When ordered CdSe0.25S0.25Te0.5 (space group Pm) is calculated with LDA (remark: doubtful: it includes the strain energy of another functional's geometry), the formation energy is -0.43 eV atom⁻¹. We ran PBE on CrZrN2 (space group P4/mmm) (+2.25% biaxial strain in the (001) plane, other dimensions held) and found that its electronic density of states near the Fermi level (within about 0.2 eV) is 0.397 states/eV per atom, its mean magnitude of the group velocity on the Fermi surface is 5.131 10⁵ m/s, its spin polarization P close to the Fermi level is 36.47 %, its largest atomic spin magnetic moment is 2.924 μB, its strain energy Es is 17.10 meV/atom and its mean in-plane stress σ∥ (positive = tensile) is 10.54 GPa. We ran TPSS on VHfO4 (space group P2_1) (spins ferromagnetic) and found that its largest atomic spin magnetic moment is 0.851 μB. When Sn2Ag3Ni3 (space group Pm) (+1.2% biaxial strain in the (001) plane) is calculated with PBE, the electronic density of states near the Fermi level (within about 0.2 eV) is 0.505 states/eV per atom, the strain energy Es is 1.850 meV/atom and the mean in-plane stress σ∥ (positive = tensile) is 1.520 GPa. When TaCoSr4O8 (space group Cmmm) is calculated with PBE+U, the magnetic moment is 0.00 μB per atom. We ran PBEsol on ordered In0.25Sc0.75N (space group P-6m2) and found that its lowest q = 0 optical phonon frequency ν_opt (minus sign if imaginary) is 128.2 cm^-1. We ran PBEsol on Zr2HfSiO8 (space group C2/m) (-1% uniaxial strain along [100]) and found that its d_max from O to its first coordination shell is 2.114 Å and its average strain perpendicular to the loading direction is 0.335 %. We ran MACE-MPA-0 (machine-learned potential) on Ti4FeIr2Cu (space group R-3m) and found that its lowest q = 0 optical phonon frequency ν_opt (minus sign if imaginary) is 36.21 cm^-1. We ran PBEsol on PdFe5 (space group P-6m2) (on the lattice of PdNi5) and found that its magnetic moment is 2.17 μB per atom. When SnCdS2 (space group P4mm) is calculated with HSE06, the calculated band gap is 0.00 eV. We ran WC on NiCu5Al2 (space group R-3m) (-3% biaxial strain in the (11-20) plane) and found that its average volume per atom is 11.4 A^3/atom. When ordered Ta0.25Nb0.75N (space group R-3m) (at 3 GPa) is calculated with PBEsol, the a is 3.081 Å, the c-axis length is 30.39 Å, the crystallographic density Dx is 10.28 g/cc, the average nearest-neighbor distance ⟨dNN⟩ is 2.175 Å, the shortest Ta–neighbor distance in the first coordination shell is 2.163 Å and the d_max from Ta to its first coordination shell is 2.163 Å.